Computed values

| Crystal | Case | Functional | Remark | Result |
|---|---|---|---|---|
| gaseous GeMeCl3⁻ | doublet, anion of: trichloro(methyl)germane | ωB97X-D3(BJ) | - | zero-point energy 1.078 eV; lowest harmonic wavenumber 56 cm-1; highest harmonic wavenumber 3179 cm-1 |
| thermal ALD of TiSi on Si-terminated TiSi(210) (axes b < c < a) from TiCl4, then SiHCl3, then H2 | doses: 10 Pa for 2 s then 100 Pa for 10 s then 100 Pa for 10 s, with 5 s purges | a mean-field microkinetic model on optB88-vdW//rev-vdW-DF2 (worse than guessing on published processes) | this model missed its lab check; no growth of TiSi, with solid TiCl3 favoured; that may be false, as this functional puts deposition too far uphill | net Si growth per cycle (100 °C) 0.00 atoms/nm²; net Ti growth per cycle (100 °C) 0.00 atoms/nm²; net Si growth per cycle (200 °C) 0.00 atoms/nm²; net Ti growth per cycle (200 °C) 0.00 atoms/nm² |
| a-La2Si2O7 | reaction La-O + H2O → La-OH + H-O of one molecule with one La-O bond, at one 2.75 Å bond picked for a low transition state, with the attacked La bonded to 8 O, and the leaving O to 1 Si and 2 La at angles of 92° and 98° to the bond, at the transition state | r2SCAN+rVV10 | a learned potential made the glass; other bonds change too; the attacked bond doesn't fully break; the product is barely a minimum | distance from the attacked La to the leaving O 3.09 Å; distance from the attacked La to the molecule's O 2.85 Å; distance from the molecule's O to the transferred H 1.31 Å; distance from the leaving O to the transferred H 1.14 Å |
| [MnCl3(H2O)2]− in water | trigonal bipyramidal, sextet | B3LYP-D4/C-PCM with no outer waters | - | O-H bond length of the most positive H 0.972 Å; zero-point energy 130.8 kJ/mol; coordination number of Mn 5 |
| gas-phase reaction As(CF3)3 → As(CF3)2 + CF3 | - | PBE0-D3(BJ) | - | bond dissociation enthalpy at 298 K 240.8 kJ/mol; reaction entropy at 298 K and 1 bar 197 J/(mol K) |
| MoF6_ads on molybdenum (111) | - | r2SCAN+rVV10//rev-vdW-DF2 | the same calculation in rev-vdW-DF2 missed its lab check | adsorption energy (negative if bound) -4.07 eV; formation energy (against Mo(s), HF(g) and H2(g)) -5.61 eV |
| gaseous nBuNH2 | name: butylamine | binary-encounter-Bethe (BEB) theory on Hartree-Fock orbitals with an ωB97M-V threshold | not checked against measurements | electron energy at the peak of the ionization cross section 76 eV |
| the reaction SiHI* → SiH* + I* on Si-terminated C49-TiSi2(021) (axes a < c < b) | - | harmonic transition-state theory on r2SCAN+rVV10//rev-vdW-DF2 | the same calculation in rev-vdW-DF2 missed its lab check on barriers | log10 of the forward rate constant in s⁻¹ (200 °C) 10.0; log10 of the forward rate constant in s⁻¹ (300 °C) 10.5; log10 of the forward rate constant in s⁻¹ (400 °C) 10.8; log10 of the backward rate constant in s⁻¹ (300 °C, per site at unit coverages) 3.2 |
| calcium- and titanium-codoped wurtzite AlN, with 16.7% and 16.7% of cation sites occupied, respectively | (0001) layer biaxially strained by +1%, one quasi-random Al32Ca8Ti8N48 structure, one polar domain | r2SCAN+rVV10 | - | clamped-ion piezoelectric constant e33 -0.54 C/m²; internal-strain part of the piezoelectric constant e33 2.24 C/m²; clamped-ion elastic constant C33 364 GPa |
| clean Cu(111) | surface Cu atom (bonded to 9 Cu, and to Al of the adsorbate; level with the adsorbate-free surface's top heavy atom; one of 3 alike) beside reacted Al2Cl6 (split into Al2Cl5 (on Cu) and Cl (on Cu)), surface coverage 1.14 nm⁻² | PBEsol ΔSCF on r2SCAN+rVV10 geometries | its lab check passed, but had no case like this; other products may be lower | core-level Cu 2p3/2 binding energy (from the Fermi level, calibrated to one measured line) 932.82 eV; core-level Cu 2p3/2 binding-energy shift (relative to the substrate's own line) 0.01 eV |
| exchange reaction Ni(CH2CHCH2)2(g) + BH3(g) → NiH(CH2CHCH2)(g) + BH2CH2CHCH2(g) | - | collision-limit rate theory on ωB97M-V//ωB97X-D3(BJ) | not checked against measurements; no saddle was found, and the real rate may be far lower | log10 of an upper bound on the reaction probability per collision (100 °C, high-pressure limit) -13.3; log10 of an upper bound on the reaction probability per collision (200 °C, high-pressure limit) -10.0; log10 of an upper bound on the reaction probability per collision (300 °C, high-pressure limit) -7.8; log10 of an upper bound on the reaction probability per collision (400 °C, high-pressure limit) -6.3 |
| Sn(NMe2)4 adsorbed on bare W(110) | coverage 0.88 per nm², intact | r2SCAN+rVV10 | at best metastable, as a reacted form is lower in r2SCAN+rVV10 | shortest bond from adsorbate Sn to surface W 2.94 Å; shortest bond from adsorbate N to surface W 2.23 Å; shortest bond from adsorbate H to surface W 2.14 Å; largest change in Sn-N bond length on adsorption 0.242 Å; largest change in C-H bond length on adsorption 0.037 Å; largest change in C-N bond length on adsorption -0.010 Å |
| gas-phase dissociation SnH2(OMe)2 → SnH(OMe)2 + H | - | B2GP-PLYP-D3(BJ)//ωB97X-D3(BJ) | not checked against measurements | bond dissociation energy at 0 K 2.99 eV |
| transition state of the gas-phase ligand exchange Rh(CH2CHCH2)(CO)2 + SiH3N(CH3)2 → Rh(N(CH3)2)(CO)2 + SiH3CH2CHCH2 | on the singlet surface | ωB97X-D3(BJ) | - | magnitude of the imaginary frequency 316 cm-1; total Hirshfeld charge on the first reactant's atoms 0.15 e |
| Hf0.5Zr0.5O2 with the monoclinic P21/c structure and dual cation substitution by Al (6.25%) and W (3.12%) | fully relaxed Zr15Hf14Al2WO64 supercell, one special quasi-random structure | r²SCAN | not checked against measurements | shortest edge of the pseudocubic cell 5.110 Å; middle edge of the pseudocubic cell 5.146 Å; longest edge of the pseudocubic cell 5.329 Å |
| Cu2O(100) with 5.6 bridging OH per 100 Å² (model for the native oxide on copper) | reaction Mo(cht)(CO)3 → Mo(cht)(CO)2* + CO (Mo(cht)(CO)3 = tricarbonyl(cycloheptatriene)molybdenum), lateral cell area 1.43 nm², under 10 Pa of gas | transition-state theory on HSE06-D3(BJ)//r2SCAN+rVV10 | r2SCAN+rVV10 missed its lab check on sticking probabilities | Arrhenius activation energy of the reaction from the adsorbed state (250 °C) 1.56 eV; log10 of the rate constant of the reaction from the adsorbed state in s⁻¹ (250 °C) -2.8; log10 of the reverse rate constant in s⁻¹ (250 °C) 7.5; log10 of the reaction probability per collision (250 °C) -11.4 |
| reactant complex of the gas-phase abstraction Ru(PhEt)(chd) + OH → Ru(cyclo[C(CH2CH2)CHCHCHCHCH])(chd) + H2O | doublet; PhEt: ethylbenzene, chd: 1,3-cyclohexadiene | r2SCAN-D4//ωB97X-D3(BJ) | not checked against measurements | enthalpy at 298 K relative to the separated reactants -142.6 kJ/mol |
| SnO2 (tetragonal, P42/mnm) with 6.25% Sb occupancy of the Sn site (1.7×10²¹ cm⁻³) | periodic dopants in the neutral charge state, lattice vectors of the r2SCAN-relaxed undoped host, spin-orbit effects omitted | r²SCAN | not checked against measurements | Fermi level above the conduction band edge 1.554 eV |
| hexagonal wurtzite ZnO with 2.08% anion-site Se doping | no applied stress or strain, Zn48O47Se cell, mono-domain | r²SCAN | not checked against measurements | piezoelectric constant e33 1.25 C/m²; piezoelectric constant e31 -0.62 C/m²; piezoelectric constant e15 -0.49 C/m²; piezoelectric constant e31,f of a clamped film -1.25 C/m² |
| neutral Ne atom interacting with a neutral Au atom in vacuum | spin treatment: unrestricted, state: lowest found | scalar-relativistic r2SCAN | - | expectation value of S² (2 Å apart) 0.75; expectation value of S² (2.2 Å apart) 0.75; expectation value of S² (2.4 Å apart) 0.75; expectation value of S² (2.6 Å apart) 0.75; expectation value of S² (2.8 Å apart) 0.75 |
| hydroxylated (-111) surface of monoclinic HfO2 with 2.3 terminal and 2.3 bridging OH groups per nm² | surface Hf atom (bonded to 6 O, and to Cl of the adsorbate; 1.5 Å below the adsorbate-free surface's top heavy atom) beside reacted HCl (split into Cl (on Hf) and H (on O)), surface coverage 0.76 nm⁻² | PBEsol ΔSCF on r2SCAN+rVV10 geometries | its lab check passed, but had no case like this; other products may be lower; less sure for a transition metal in a compound | core-level Hf 4f7/2 binding-energy shift (relative to the substrate's own line) 0.08 eV |
| α-tellurium dioxide | S on the O site (S_O), chemical potentials referenced to the elemental phases | rev-vdW-DF2 with HSE06 band edges | not checked against measurements | formation energy with Fermi level in mid gap 2.60 eV; most stable charge with Fermi level in mid gap 0.00 e |
| gas-phase electron–VO2Br collision process yielding the VOBr⁺ fragment ion, a neutral O atom and 2 free electrons | - | CCSD(T)//ωB97X-D3(BJ) | not checked against measurements; some of this molecule's thresholds have a large triples correction | thermochemical threshold energy at 0 K 14.39 eV |
| amorphous Ga-Zn oxide (Ga:Zn = 2:1) | Zn atom (bonded to 4 O at 1.87 to 2.08 Å), defect-free, quenched sample 2 | r²SCAN | such values missed their lab check; a learned potential made the glass | quadrupole coupling C_Q of ⁶⁷Zn 25.5 MHz; field-gradient asymmetry η 0.22 |